Computed values

Be4MgCN2 (#166) / DFT-HSE06 / calculated band-gap energy: 2.96 eV
TiNaSi2O6 pyroxene (#15) / DFT-HSE06 / calculated minimum direct band gap: 2.81 eV
PdCu2Te2I2 (#164) / r2SCAN+rVV10 / cell volume per atom: 26.6 Å^3/atom
thallous chloride (#71) / r2SCAN+rVV10 / net magnetization: 0.00 Bohr magnetons per atom
LiTeF5 (#85) / DD-r2SCANH with spin-orbit coupling / calculated band-gap energy: 9.49 eV
EuLiF3 (#221) / DFT-r2SCAN / G: 56.1 GPa / E: 139 GPa
CaCuC2O6 (#14) / DFT-r2SCAN / calculated minimum direct band gap: 1.41 eV
SnZrCl6 (#163) / G0W0 from r2SCAN, before the exciton / calculated Eg (G0W0, no excitonic correction): 4.72 eV
OsTi2 (#139) / r2SCAN+rVV10 / mass density: 10.42 g/cm³ / E_hull (compound itself excluded from the hull): 39 meV atom⁻¹ / atomisation energy per atom: 6.66 eV/atom / density of states at the Fermi energy: 1.02 per eV per atom
CsLu3O5 (P-6m2) / r2SCAN+rVV10 / mass density: 8.66 g/cm³ / atomisation energy per atom: 6.60 eV/atom
Tm2O2Se (P-3m1) / DFT-r2SCAN / formation energy per atom: -3.48 eV/atom
scheelite-type OsKO4 / r2SCAN+rVV10 / cell volume per atom: 16.3 Å^3/atom
MoNi3B4 (P63/m) / DFT-PBE / calculated band-gap energy: 0.00 eV
Cs2Mg4SiSb2 (I4/mmm) / DFT-r2SCAN / incompressibility: 24 GPa
Co3P4O14 (#14) / r2SCAN+U / largest local moment: 3.02 μ_B / magnetisation μ0M: 0.00 T / energy of the lowest non-ferromagnetic order relative to the ferromagnetic state: -12 meV per magnetic atom
olivine Mn2GeS4 / DFT-r2SCAN / maximum altermagnetic spin splitting: 0.17 eV / average altermagnetic (AM) splitting of opposite-spin bands: 0.021 eV / energy of the lowest non-altermagnetic order relative to the lowest altermagnetic order: 6.5 meV per magnetic atom
Tl3NbPo4 (#217) / DFT-HSE06 / calculated band-gap energy: 1.46 eV
Ga27CsGe25Te26 (#1), no spin / r2SCAN+rVV10 / cell volume per atom: 30.1 Å^3/atom
IrBaSbF (#129) / DFT-r2SCAN / formation energy per atom: -1.94 eV/atom
Na2CdSnS4 (I-4) / DFT-HSE06 / calculated minimum direct band gap: 3.01 eV
NpPd2Si2 (I4/mmm) / DFT-r2SCAN / cell volume per atom: 17.4 Å^3/atom
CoCuGa3 (P4mm) / DFT-r2SCAN / net magnetization: 0.00 Bohr magnetons per atom
PtBaSb (#194) / DFT-r2SCAN / incompressibility: 64 GPa
Cu3Ni3Co8 (#123), double counting: fixed, kelvin: 600 / PBEsol+DMFT at 600 K with a fixed double counting / magnetic-ion character at the poorer band edge in DMFT, set to 0 if gapless or if a wide band determines the gap: 0.0 %